Relaxed structures from a DFT study of Ti substituting for Si at the Σ9 (221)[1-10] symmetric tilt grain boundary in fluorite CoSi2

They can include metastable forms and reference structures, such as a clean host or a free molecule. Learned potentials proposed many of the starting structures, and made any amorphous part.

A slab (Co84Si167Ti), relaxed in r2SCAN with the first 42 atoms held:
252
Lattice="11.276 0 0 0 11.276 0 0 0 37.57" pbc="T T F"
Si 0.838 6.887 16.794
Si 4.597 6.887 16.794
Si 8.356 6.887 16.794
Si 2.748 1.218 16.913
Si 6.507 1.218 16.913
Si 10.266 1.218 16.913
Co 0.875 2.453 17.428
Co 4.633 2.453 17.428
Co 8.392 2.453 17.428
Si 2.754 3.601 17.701
Si 6.513 3.601 17.701
Si 10.271 3.601 17.701
Si 0.875 9.292 17.97
Si 4.634 9.292 17.97
Si 8.392 9.292 17.97
Co 2.731 10.625 18.199
Co 6.49 10.625 18.199
Co 10.249 10.625 18.199
Si 0.838 0.519 18.541
Si 4.596 0.519 18.541
Si 8.355 0.519 18.541
Si 1.045 6.157 19.025
Si 4.804 6.157 19.025
Si 8.562 6.157 19.025
Co 2.91 4.987 19.367
Co 6.669 4.987 19.367
Co 10.427 4.987 19.367
Si 1.008 3.654 19.596
Si 4.766 3.654 19.596
Si 8.525 3.654 19.596
Si 2.888 9.239 19.865
Si 6.646 9.239 19.865
Si 10.405 9.239 19.865
Co 1.008 8.091 20.138
Co 4.767 8.091 20.138
Co 8.525 8.091 20.138
Si 2.893 6.856 20.653
Si 6.652 6.856 20.653
Si 10.41 6.856 20.653
Si 1.044 1.249 20.772
Si 4.803 1.249 20.772
Si 8.562 1.249 20.772
Si 2.747 5.023 6.49
Si 6.506 5.023 6.49
Si 10.265 5.023 6.49
Co 0.867 6.327 6.803
Co 4.626 6.327 6.803
Co 8.385 6.327 6.803
Si 2.747 7.514 7.315
Si 6.506 7.514 7.316
Si 10.264 7.514 7.315
Si 0.867 1.931 7.373
Si 4.626 1.931 7.373
Si 8.384 1.931 7.373
Co 2.746 3.149 7.701
Co 6.504 3.149 7.701
Co 10.263 3.149 7.701
Si 0.866 4.425 8.098
Si 4.625 4.425 8.098
Si 8.384 4.425 8.098
Si 2.746 10.045 8.156
Si 6.505 10.045 8.156
Si 10.263 10.045 8.156
Co 0.866 11.248 8.526
Co 4.625 11.248 8.526
Co 8.383 11.248 8.526
Si 2.745 1.25 8.993
Si 6.504 1.25 8.993
Si 10.263 1.25 8.993
Si 0.868 6.907 9.006
Si 4.627 6.908 9.006
Si 8.386 6.907 9.006
Co 2.747 8.147 9.486
Co 6.506 8.147 9.486
Co 10.265 8.147 9.486
Si 2.745 3.777 9.894
Si 6.504 3.777 9.894
Si 10.263 3.777 9.894
Si 0.867 9.398 9.897
Si 4.625 9.398 9.897
Si 8.384 9.398 9.897
Co 0.865 5.031 10.329
Co 4.624 5.031 10.329
Co 8.383 5.031 10.329
Si 0.863 0.62 10.74
Si 4.622 0.619 10.74
Si 8.381 0.62 10.74
Si 2.743 6.264 10.802
Si 6.502 6.264 10.802
Si 10.261 6.264 10.802
Co 2.742 1.88 11.198
Co 6.5 1.88 11.198
Co 10.259 1.88 11.198
Si 0.861 3.137 11.652
Si 4.62 3.137 11.652
Si 8.378 3.137 11.652
Si 2.74 8.769 11.697
Si 6.499 8.769 11.697
Si 10.258 8.769 11.697
Co 0.862 10.028 12.105
Co 4.62 10.028 12.105
Co 8.379 10.028 12.105
Si 2.741 0.001 12.517
Si 6.499 0.001 12.517
Si 10.258 0.001 12.517
Si 0.86 5.641 12.553
Si 4.619 5.641 12.553
Si 8.377 5.641 12.553
Co 2.738 6.886 13.026
Co 6.497 6.886 13.025
Co 10.256 6.886 13.025
Si 2.738 2.519 13.41
Si 6.497 2.519 13.41
Si 10.255 2.519 13.41
Si 0.857 8.155 13.439
Si 4.616 8.155 13.439
Si 8.374 8.155 13.439
Co 0.857 3.772 13.886
Co 4.615 3.772 13.886
Co 8.374 3.772 13.886
Si 0.859 10.637 14.316
Si 4.618 10.637 14.316
Si 8.376 10.637 14.316
Si 2.734 5.017 14.365
Si 6.492 5.017 14.365
Si 10.251 5.017 14.365
Co 2.738 0.627 14.717
Co 6.497 0.627 14.717
Co 10.255 0.627 14.717
Si 0.858 1.861 15.167
Si 4.617 1.861 15.167
Si 8.375 1.861 15.167
Si 2.727 7.503 15.214
Si 6.485 7.503 15.214
Si 10.244 7.503 15.214
Co 0.852 8.762 15.686
Co 4.61 8.763 15.686
Co 8.369 8.762 15.686
Si 2.732 10.016 16.049
Si 6.491 10.016 16.049
Si 10.25 10.016 16.049
Si 0.855 4.339 16.06
Si 4.613 4.34 16.06
Si 8.372 4.34 16.06
Co 2.722 5.629 16.669
Co 6.481 5.629 16.668
Co 10.239 5.629 16.668
Co 2.922 11.268 20.891
Co 6.68 11.266 20.9
Co 10.438 11.268 20.891
Si 2.909 4.378 21.52
Si 6.669 4.379 21.517
Si 10.427 4.378 21.519
Si 1.031 9.98 21.503
Si 4.79 9.978 21.507
Si 8.549 9.978 21.507
Co 1.033 3.123 21.881
Co 4.793 3.125 21.88
Co 8.549 3.125 21.88
Si 2.918 1.863 22.352
Si 6.677 1.864 22.354
Si 10.435 1.863 22.352
Si 1.027 7.498 22.398
Si 4.786 7.501 22.4
Si 8.544 7.5 22.399
Co 2.908 6.267 22.848
Co 10.424 6.267 22.848
Co 6.666 6.265 22.851
Si 1.03 4.998 23.247
Si 8.547 4.999 23.25
Si 2.912 10.658 23.197
Si 6.672 10.654 23.204
Si 10.432 10.658 23.198
Si 4.787 4.999 23.25
Co 1.035 9.411 23.674
Co 4.79 9.412 23.682
Co 8.556 9.411 23.682
Si 1.036 2.519 24.132
Si 4.795 2.514 24.127
Si 8.556 2.514 24.127
Si 2.913 8.158 24.158
Si 6.672 8.16 24.158
Si 10.432 8.157 24.158
Co 2.916 1.248 24.54
Co 6.675 1.245 24.544
Co 10.434 1.247 24.54
Si 4.796 0 25.024
Si 8.556 -0.001 25.024
Si 2.919 5.637 25.047
Si 6.675 5.639 25.048
Si 10.43 5.636 25.045
Si 1.037 11.274 25.029
Co 1.038 4.397 25.456
Co 4.797 4.388 25.463
Co 8.554 4.389 25.462
Si 2.915 3.126 25.881
Si 6.676 3.127 25.865
Si 10.437 3.127 25.881
Si 1.038 8.753 25.899
Si 4.8 8.775 25.915
Si 8.553 8.774 25.914
Co 2.921 7.512 26.369
Co 6.677 7.514 26.367
Co 10.434 7.511 26.369
Si 2.926 0.626 26.769
Si 6.679 0.62 26.769
Si 10.434 0.627 26.77
Si 1.041 6.258 26.832
Si 4.796 6.259 26.827
Si 8.559 6.259 26.826
Co 1.042 10.626 27.239
Co 4.808 10.659 27.245
Co 8.552 10.659 27.245
Si 1.042 3.791 27.674
Si 4.832 3.785 27.675
Si 8.531 3.784 27.674
Si 2.928 9.406 27.684
Si 6.68 9.405 27.685
Si 10.433 9.406 27.683
Co 2.961 2.539 28.097
Co 6.682 2.505 28.077
Co 10.402 2.538 28.099
Ti 1.044 1.271 28.637
Si 4.801 1.262 28.577
Si 8.562 1.261 28.577
Si 2.929 6.899 28.581
Si 6.68 6.888 28.57
Si 10.43 6.899 28.581
Co 4.806 5.619 29.045
Co 8.552 5.619 29.043
Co 1.042 5.647 29.052
Si 2.912 4.419 29.422
Si 6.68 4.407 29.425
Si 10.447 4.42 29.42
Si 1.042 10.029 29.506
Si 4.806 10.074 29.478
Si 8.555 10.074 29.478
Co 2.936 8.793 29.887
Co 6.68 8.771 29.881
Co 10.424 8.793 29.886
Si 6.682 1.906 30.248
Si 1.043 7.584 30.215
Si 4.805 7.566 30.208
Si 8.556 7.566 30.206
Si 2.995 1.907 30.327
Si 10.368 1.904 30.327
Co 1.044 0.691 30.844
Co 4.846 0.698 30.795
Co 8.516 0.697 30.796
Si 6.68 10.623 31.095
Si 2.94 10.685 31.092
Si 10.425 10.684 31.093

A slab (Co84Si167Ti), relaxed in r2SCAN with the first 42 atoms held:
252
Lattice="11.276 0 0 0 11.276 0 0 0 37.57" pbc="T T F"
Si 0.838 6.887 16.794
Si 4.597 6.887 16.794
Si 8.356 6.887 16.794
Si 2.748 1.218 16.913
Si 6.507 1.218 16.913
Si 10.266 1.218 16.913
Co 0.875 2.453 17.428
Co 4.633 2.453 17.428
Co 8.392 2.453 17.428
Si 2.754 3.601 17.701
Si 6.513 3.601 17.701
Si 10.271 3.601 17.701
Si 0.875 9.292 17.97
Si 4.634 9.292 17.97
Si 8.392 9.292 17.97
Co 2.731 10.625 18.199
Co 6.49 10.625 18.199
Co 10.249 10.625 18.199
Si 0.838 0.519 18.541
Si 4.596 0.519 18.541
Si 8.355 0.519 18.541
Si 1.045 6.157 19.025
Si 4.804 6.157 19.025
Si 8.562 6.157 19.025
Co 2.91 4.987 19.367
Co 6.669 4.987 19.367
Co 10.427 4.987 19.367
Si 1.008 3.654 19.596
Si 4.766 3.654 19.596
Si 8.525 3.654 19.596
Si 2.888 9.239 19.865
Si 6.646 9.239 19.865
Si 10.405 9.239 19.865
Co 1.008 8.091 20.138
Co 4.767 8.091 20.138
Co 8.525 8.091 20.138
Si 2.893 6.856 20.653
Si 6.652 6.856 20.653
Si 10.41 6.856 20.653
Si 1.044 1.249 20.772
Si 4.803 1.249 20.772
Si 8.562 1.249 20.772
Si 2.747 5.023 6.491
Si 6.506 5.023 6.491
Si 10.265 5.023 6.491
Co 0.867 6.327 6.803
Co 4.626 6.327 6.803
Co 8.385 6.327 6.803
Si 2.747 7.514 7.316
Si 6.506 7.514 7.316
Si 10.264 7.514 7.316
Si 0.867 1.931 7.373
Si 4.626 1.931 7.373
Si 8.384 1.931 7.373
Co 2.746 3.149 7.701
Co 6.504 3.149 7.701
Co 10.263 3.149 7.701
Si 0.866 4.425 8.098
Si 4.625 4.425 8.098
Si 8.384 4.425 8.098
Si 2.746 10.045 8.155
Si 6.504 10.045 8.155
Si 10.263 10.045 8.155
Co 0.866 11.248 8.526
Co 4.625 11.248 8.526
Co 8.383 11.248 8.526
Si 2.745 1.25 8.993
Si 10.263 1.25 8.993
Si 6.504 1.25 8.993
Si 0.868 6.908 9.007
Si 4.627 6.908 9.007
Si 8.386 6.908 9.007
Co 2.747 8.147 9.487
Co 6.506 8.147 9.487
Co 10.265 8.147 9.487
Si 2.745 3.777 9.894
Si 6.504 3.777 9.894
Si 10.263 3.777 9.894
Si 0.867 9.398 9.897
Si 4.625 9.398 9.897
Si 8.384 9.398 9.897
Co 0.865 5.031 10.329
Co 4.624 5.031 10.329
Co 8.383 5.031 10.329
Si 0.863 0.62 10.74
Si 4.622 0.62 10.741
Si 8.381 0.62 10.741
Si 2.743 6.264 10.802
Si 6.502 6.264 10.802
Si 10.261 6.264 10.802
Co 2.742 1.88 11.198
Co 6.5 1.88 11.198
Co 10.259 1.88 11.198
Si 0.861 3.137 11.652
Si 4.62 3.137 11.652
Si 8.379 3.137 11.652
Si 2.74 8.77 11.697
Si 6.499 8.77 11.697
Si 10.258 8.77 11.697
Co 0.862 10.028 12.105
Co 4.62 10.028 12.105
Co 8.379 10.028 12.105
Si 2.741 0.001 12.517
Si 6.499 0.001 12.517
Si 10.258 0.001 12.517
Si 0.86 5.641 12.553
Si 4.619 5.641 12.553
Si 8.377 5.641 12.553
Co 2.738 6.886 13.026
Co 6.497 6.886 13.025
Co 10.256 6.886 13.025
Si 2.738 2.519 13.41
Si 6.497 2.519 13.41
Si 10.255 2.519 13.41
Si 0.857 8.155 13.439
Si 4.616 8.155 13.439
Si 8.374 8.155 13.439
Co 0.857 3.772 13.886
Co 4.615 3.772 13.886
Co 8.374 3.772 13.886
Si 0.859 10.637 14.316
Si 4.618 10.637 14.316
Si 8.376 10.637 14.316
Si 2.734 5.017 14.365
Si 6.492 5.017 14.365
Si 10.251 5.017 14.365
Co 2.738 0.627 14.717
Co 6.497 0.627 14.717
Co 10.255 0.627 14.717
Si 0.858 1.861 15.167
Si 4.617 1.861 15.167
Si 8.375 1.861 15.167
Si 2.727 7.503 15.214
Si 6.485 7.503 15.214
Si 10.244 7.503 15.214
Co 0.852 8.762 15.686
Co 4.61 8.762 15.686
Co 8.369 8.762 15.686
Si 2.732 10.016 16.049
Si 6.491 10.016 16.049
Si 10.25 10.016 16.049
Si 0.854 4.34 16.06
Si 4.613 4.34 16.06
Si 8.372 4.34 16.06
Co 2.722 5.629 16.668
Co 6.481 5.629 16.668
Co 10.239 5.629 16.668
Co 2.921 11.267 20.897
Co 6.68 11.266 20.898
Co 10.438 11.267 20.897
Si 2.91 4.378 21.518
Si 6.669 4.38 21.517
Si 10.427 4.377 21.518
Si 1.032 9.977 21.506
Si 4.789 9.977 21.509
Si 8.55 9.977 21.509
Co 1.033 3.125 21.881
Co 4.793 3.126 21.878
Co 8.55 3.125 21.878
Si 6.677 1.864 22.349
Si 2.919 1.865 22.351
Si 10.435 1.865 22.351
Si 1.027 7.5 22.4
Si 4.785 7.5 22.4
Si 8.546 7.499 22.4
Co 2.907 6.264 22.849
Co 6.666 6.267 22.847
Co 10.425 6.264 22.849
Si 4.789 5.001 23.248
Si 8.547 5 23.248
Si 2.913 10.656 23.204
Si 6.673 10.65 23.201
Si 10.433 10.655 23.203
Si 1.03 5 23.252
Co 1.036 9.409 23.677
Co 4.792 9.408 23.684
Co 8.555 9.408 23.683
Si 1.038 2.515 24.129
Si 4.796 2.518 24.124
Si 8.556 2.516 24.124
Si 2.912 8.155 24.163
Si 6.673 8.157 24.161
Si 10.435 8.155 24.162
Co 6.676 1.245 24.533
Co 2.919 1.252 24.54
Co 10.434 1.251 24.539
Si 1.039 -0.001 25.02
Si 4.798 0.001 25.018
Si 8.555 0.001 25.017
Si 6.676 5.643 25.048
Si 2.915 5.642 25.054
Si 10.437 5.641 25.053
Co 1.04 4.388 25.463
Co 4.797 4.394 25.457
Co 8.557 4.392 25.457
Si 6.678 3.132 25.85
Si 2.922 3.13 25.878
Si 10.436 3.13 25.878
Si 1.04 8.785 25.918
Si 4.796 8.778 25.921
Si 8.559 8.777 25.919
Co 2.919 7.52 26.377
Co 6.679 7.518 26.375
Co 10.44 7.519 26.375
Si 2.923 0.618 26.761
Si 6.681 0.623 26.756
Si 10.438 0.617 26.76
Si 1.043 6.256 26.833
Si 4.796 6.256 26.825
Si 8.564 6.256 26.824
Co 1.044 10.674 27.246
Co 4.807 10.667 27.243
Co 8.557 10.666 27.243
Si 1.044 3.74 27.667
Si 4.801 3.752 27.658
Si 8.563 3.752 27.657
Si 2.923 9.409 27.707
Si 6.682 9.411 27.684
Si 10.443 9.408 27.706
Co 6.683 2.513 28.048
Co 2.931 2.495 28.092
Co 10.434 2.493 28.091
Si 1.046 1.273 28.59
Si 4.812 1.261 28.573
Si 8.555 1.26 28.573
Si 2.927 6.894 28.587
Si 6.682 6.879 28.576
Si 10.437 6.894 28.586
Co 1.044 5.591 29.038
Co 4.803 5.592 29.038
Co 8.562 5.593 29.037
Si 2.926 4.401 29.397
Si 6.682 4.398 29.429
Si 10.439 4.4 29.395
Si 4.807 10.068 29.472
Si 8.558 10.067 29.471
Ti 1.044 10.054 29.625
Co 2.974 8.762 29.926
Co 6.682 8.784 29.887
Co 10.39 8.761 29.925
Si 6.683 1.927 30.226
Si 1.046 7.501 30.21
Si 4.852 7.518 30.216
Si 8.512 7.519 30.216
Si 2.939 1.86 30.264
Si 10.427 1.858 30.263
Co 4.851 0.697 30.791
Co 8.514 0.695 30.79
Co 1.044 0.739 30.855
Si 6.682 10.644 31.103
Si 3.023 10.705 31.161
Si 10.342 10.704 31.163

A slab (Co84Si167Ti), relaxed in r2SCAN with the first 42 atoms held:
252
Lattice="11.276 0 0 0 11.276 0 0 0 37.57" pbc="T T F"
Si 0.838 6.887 16.794
Si 4.597 6.887 16.794
Si 8.356 6.887 16.794
Si 2.748 1.218 16.913
Si 6.507 1.218 16.913
Si 10.266 1.218 16.913
Co 0.875 2.453 17.428
Co 4.633 2.453 17.428
Co 8.392 2.453 17.428
Si 2.754 3.601 17.701
Si 6.513 3.601 17.701
Si 10.271 3.601 17.701
Si 0.875 9.292 17.97
Si 4.634 9.292 17.97
Si 8.392 9.292 17.97
Co 2.731 10.625 18.199
Co 6.49 10.625 18.199
Co 10.249 10.625 18.199
Si 0.838 0.519 18.541
Si 4.596 0.519 18.541
Si 8.355 0.519 18.541
Si 1.045 6.157 19.025
Si 4.804 6.157 19.025
Si 8.562 6.157 19.025
Co 2.91 4.987 19.367
Co 6.669 4.987 19.367
Co 10.427 4.987 19.367
Si 1.008 3.654 19.596
Si 4.766 3.654 19.596
Si 8.525 3.654 19.596
Si 2.888 9.239 19.865
Si 6.646 9.239 19.865
Si 10.405 9.239 19.865
Co 1.008 8.091 20.138
Co 4.767 8.091 20.138
Co 8.525 8.091 20.138
Si 2.893 6.856 20.653
Si 6.652 6.856 20.653
Si 10.41 6.856 20.653
Si 1.044 1.249 20.772
Si 4.803 1.249 20.772
Si 8.562 1.249 20.772
Si 2.747 5.024 6.491
Si 6.506 5.024 6.491
Si 10.265 5.024 6.491
Co 0.867 6.327 6.803
Co 4.626 6.328 6.803
Co 8.385 6.327 6.803
Si 2.747 7.514 7.316
Si 6.506 7.514 7.316
Si 10.264 7.515 7.316
Si 0.867 1.931 7.374
Si 4.626 1.931 7.374
Si 8.384 1.931 7.374
Co 2.746 3.15 7.702
Co 6.505 3.149 7.702
Co 10.263 3.149 7.702
Si 0.866 4.425 8.098
Si 4.625 4.425 8.098
Si 8.384 4.425 8.098
Si 2.746 10.045 8.156
Si 6.505 10.045 8.156
Si 10.263 10.045 8.156
Co 0.866 11.248 8.527
Co 4.625 11.248 8.527
Co 8.383 11.248 8.527
Si 2.745 1.25 8.993
Si 6.504 1.25 8.993
Si 10.263 1.25 8.993
Si 0.868 6.908 9.007
Si 4.627 6.908 9.007
Si 8.386 6.908 9.007
Co 2.747 8.147 9.487
Co 6.506 8.147 9.487
Co 10.265 8.147 9.487
Si 2.745 3.777 9.895
Si 6.504 3.777 9.894
Si 10.263 3.777 9.894
Si 0.867 9.398 9.897
Si 4.625 9.398 9.897
Si 8.384 9.398 9.897
Co 0.865 5.031 10.329
Co 4.624 5.031 10.329
Co 8.383 5.031 10.329
Si 0.863 0.619 10.741
Si 4.622 0.619 10.741
Si 8.381 0.619 10.741
Si 2.743 6.264 10.802
Si 6.502 6.264 10.802
Si 10.261 6.264 10.802
Co 2.742 1.88 11.198
Co 6.5 1.88 11.198
Co 10.259 1.88 11.198
Si 0.861 3.137 11.652
Si 4.62 3.137 11.652
Si 8.378 3.137 11.652
Si 2.74 8.769 11.698
Si 6.499 8.769 11.698
Si 10.258 8.769 11.698
Co 0.862 10.028 12.105
Co 4.62 10.028 12.105
Co 8.379 10.028 12.105
Si 2.741 0.001 12.517
Si 6.499 0.001 12.517
Si 10.258 0.001 12.517
Si 0.86 5.641 12.553
Si 4.619 5.641 12.553
Si 8.377 5.641 12.553
Co 2.738 6.886 13.025
Co 6.497 6.886 13.025
Co 10.256 6.886 13.025
Si 2.738 2.519 13.41
Si 6.497 2.519 13.41
Si 10.255 2.519 13.41
Si 0.857 8.155 13.439
Si 4.616 8.155 13.44
Si 8.374 8.155 13.439
Co 0.856 3.771 13.886
Co 4.615 3.771 13.886
Co 8.374 3.772 13.886
Si 0.859 10.637 14.316
Si 4.617 10.637 14.316
Si 8.376 10.637 14.316
Si 2.734 5.017 14.365
Si 6.492 5.017 14.365
Si 10.251 5.017 14.365
Co 2.738 0.627 14.717
Co 6.497 0.627 14.717
Co 10.255 0.627 14.717
Si 0.858 1.861 15.167
Si 4.617 1.861 15.167
Si 8.375 1.861 15.167
Si 2.726 7.503 15.214
Si 6.485 7.503 15.214
Si 10.244 7.503 15.214
Co 0.852 8.762 15.686
Co 4.61 8.762 15.686
Co 8.369 8.762 15.686
Si 2.732 10.015 16.049
Si 6.491 10.015 16.049
Si 10.25 10.015 16.049
Si 0.854 4.339 16.06
Si 4.613 4.339 16.06
Si 8.372 4.34 16.06
Co 2.722 5.629 16.667
Co 6.48 5.629 16.667
Co 10.24 5.629 16.668
Co 2.921 11.268 20.902
Co 6.681 11.268 20.897
Co 10.438 11.267 20.896
Si 2.909 4.376 21.517
Si 6.668 4.377 21.516
Si 10.428 4.377 21.516
Si 1.031 9.978 21.505
Si 4.79 9.978 21.505
Si 8.548 9.977 21.506
Co 1.032 3.124 21.881
Co 4.792 3.124 21.881
Co 8.55 3.125 21.881
Si 2.918 1.866 22.358
Si 6.677 1.864 22.35
Si 10.435 1.864 22.35
Si 1.026 7.5 22.398
Si 4.785 7.5 22.399
Si 8.544 7.497 22.397
Co 2.906 6.262 22.849
Co 6.666 6.264 22.848
Co 10.425 6.263 22.848
Si 8.547 4.999 23.247
Si 2.913 10.657 23.204
Si 6.674 10.653 23.199
Si 10.429 10.653 23.198
Si 1.03 4.997 23.254
Si 4.788 4.998 23.253
Co 1.034 9.413 23.68
Co 4.795 9.413 23.68
Co 8.552 9.405 23.68
Si 1.038 2.513 24.127
Si 4.795 2.513 24.127
Si 8.555 2.513 24.128
Si 2.914 8.161 24.142
Si 6.671 8.155 24.155
Si 10.433 8.155 24.154
Co 6.674 1.244 24.536
Co 10.436 1.243 24.536
Co 2.917 1.25 24.553
Si 1.04 0.004 25.019
Si 4.796 0.004 25.019
Si 8.556 -0.001 25.014
Si 6.671 5.637 25.045
Si 10.438 5.636 25.045
Si 2.916 5.634 25.052
Co 1.044 4.38 25.467
Co 4.791 4.38 25.465
Co 8.556 4.393 25.458
Si 2.918 3.124 25.904
Si 6.679 3.13 25.861
Si 10.435 3.129 25.862
Si 1.035 8.782 25.912
Si 4.802 8.783 25.913
Si 8.556 8.77 25.91
Co 2.92 7.53 26.347
Co 6.677 7.515 26.37
Co 10.438 7.515 26.369
Si 2.921 0.635 26.784
Si 6.686 0.617 26.757
Si 10.432 0.616 26.756
Si 1.052 6.263 26.8
Si 4.788 6.262 26.799
Si 8.558 6.253 26.822
Co 1.042 10.67 27.246
Co 4.803 10.671 27.246
Co 8.56 10.65 27.237
Si 1.04 3.766 27.695
Si 4.806 3.766 27.693
Si 8.56 3.757 27.664
Si 2.923 9.417 27.665
Si 6.675 9.409 27.681
Si 10.445 9.41 27.68
Co 6.696 2.497 28.048
Co 10.427 2.496 28.049
Co 2.924 2.543 28.146
Si 1.036 1.281 28.567
Si 4.812 1.282 28.568
Si 8.561 1.26 28.553
Si 2.921 6.918 28.565
Si 6.718 6.905 28.574
Si 10.403 6.904 28.574
Co 1.03 5.649 29.012
Co 4.815 5.649 29.009
Co 8.56 5.593 29.038
Si 6.654 4.396 29.427
Si 10.467 4.396 29.427
Si 1.03 10.076 29.48
Si 4.816 10.077 29.481
Si 8.561 10.063 29.468
Ti 2.926 4.427 29.63
Co 2.923 8.836 29.862
Co 6.685 8.784 29.881
Co 10.436 8.784 29.88
Si 6.7 1.916 30.239
Si 10.424 1.912 30.24
Si 1.056 7.577 30.177
Si 4.791 7.577 30.176
Si 8.561 7.557 30.212
Si 2.922 1.797 30.294
Co 0.998 0.689 30.772
Co 4.85 0.691 30.773
Co 8.56 0.7 30.762
Si 2.925 10.706 31.092
Si 6.703 10.657 31.083
Si 10.418 10.657 31.082
